Crystal, Symmetry, Functional, Calculated minimum direct energy gap [eV]
trigonal MgRuSe2, "P-3m1, No. 164", HSE, 1.54
rhombohedral Li3MoO4(OH), "R3m, No. 160", r²SCAN+rVV10, 4.50